Calculated properties

| Compound | Case | Method | Remark | Result |
|---|---|---|---|---|
| glassy Hf₂Si₂O₅N₂ | reaction Si-N + H2 → Si-H + H-N of one molecule with one Si-N bond, at one 1.78 Å bond picked for a low product, with the attacked Si bonded to 3 O and 1 N, and the leaving N to 3 Si at angles of 116° and 120° to the bond, at the transition state | r2SCAN+rVV10 | a learned potential made the glass | imaginary-mode wavenumber with the rest of the host held rigid 1319 cm-1; Si–N distance (attacked atom to leaving atom) 2.07 Å; Si–H distance (attacked atom to the molecule's attacking atom) 1.70 Å; distance between the molecule's attacking and transferred hydrogen atoms 1.00 Å; distance between the leaving-group nitrogen and the transferring hydrogen 1.35 Å |
| amorphous Si4O5N2 | reaction Si-N + HCl → Si-Cl + H-N of one molecule with one Si-N bond, at one 1.73 Å bond picked as typical, with the attacked Si bonded to 2 O and 2 N, and the leaving N to 3 Si at angles of 107° and 129° to the bond, at the transition state | r2SCAN+rVV10 | a learned potential made the glass; the attacked bond doesn't fully break | imaginary-mode wavenumber with the rest of the host held rigid 346 cm-1; Si–N distance (attacked atom to leaving atom) 1.82 Å; distance between the attacked Si and the Cl of the molecule 2.75 Å; separation between the incoming molecule's Cl and the transferred H 1.76 Å; distance between the leaving-group nitrogen and the transferring hydrogen 1.17 Å |
| Si₅₂N₅₆H₁₆ supercell representing Si-rich amorphous SiN:H with 13 at% H | reaction Si-H + NH3 → Si-NH2 + H2 of one molecule with one Si-H bond, at one 1.48 Å bond picked as typical, with the attacked Si bonded to H at 1.48, N at 1.75, N at 1.76 and Si at 2.25 Å, and the leaving H to 1 Si, at the transition state | r2SCAN+rVV10 | the glass is a bond-switching model | imaginary-mode wavenumber with the rest of the host held rigid 483 cm-1; Si–H distance (attacked atom to leaving atom) 2.73 Å; distance between the attacked Si and the N of the molecule 1.79 Å; separation between the incoming molecule's N and the transferred H 1.30 Å; distance of the transferred hydrogen atom from the leaving hydrogen atom 0.97 Å |
| glassy InGaZnO₄ | reaction Zn-O + H2 → Zn-H + H-O of one molecule with one Zn-O bond, at one 2.05 Å bond picked for a low transition state, with the attacked Zn bonded to 4 O, and the leaving O to 2 Ga and 2 Zn at angles of 99°, 113° and 126° to the bond, at the transition state | r2SCAN+rVV10 | a learned potential made the glass; other bonds change too; reducing the cations instead may be far more favourable | imaginary-mode wavenumber with the rest of the host held rigid 688 cm-1; Zn–O distance (attacked atom to leaving atom) 2.83 Å; Zn–H distance (attacked atom to the molecule's attacking atom) 1.73 Å; distance between the molecule's attacking and transferred hydrogen atoms 0.95 Å; distance between the leaving-group oxygen and the transferring hydrogen 1.32 Å |